## dehydrated a-SiO2 (strained, exposed Si sites, 1.4 free OH nm⁻²), O atom (bonded to C and Si; one of 2 alike) of intact adsorbed SiPh(OMe)3, coverage 0.69 per nm²
HSE06 ΔSCF on r2SCAN+rVV10 geometries results
remark: its lab check passed, but had no case like this; one small patch, and a learned potential made the glass; the surface is metastable, as it has a lower form; at best metastable, as a reacted form is lower
binding energy E_b of the oxygen 1s level with respect to the vacuum level of the surface without adsorbates (calibrated to one measured line): 538.80 eV
O 1s chemical shift referenced to the substrate's own O 1s line: 0.64 eV